formula, symmetry, theory, remark, net magnetic moment μ [Bohr magnetons per atom]
NaFe(SeO4)2, C2/m, DFT-r2SCAN, -, 0.00
Rb2LiInI6, "Fm-3m, no. 225", r2SCAN+rVV10, -, 0.00
CsLi2Ga2Sn2, R-3m, DFT-r2SCAN, -, 0.00
KFeBr3, "Pnma, no. 62", DFT-r2SCAN, -, 0.00
NaCaP, "F-43m, no. 216", r2SCANh, -, 0.00
NaIn2, "Fd-3m, no. 227", DFT-r2SCAN, -, 0.00
β-GaSe, P63/mmc, r2SCAN+rVV10, -, 0.00
LiSrN2, "Pnma, no. 62", DFT-r2SCAN, the magnetic order is undecided, 0.23
Ta4Ni11, "C2/m, no. 12", DFT-PBE, -, 0.00
K2Pt3S4, Fddd, DFT-r2SCAN, -, 0.00
Li2SrSiO4, I-42m, DFT-r2SCAN, -, 0.00
Zr2NiAs2, "P6_3/mmc, no. 194", DFT-r2SCAN, -, 0.00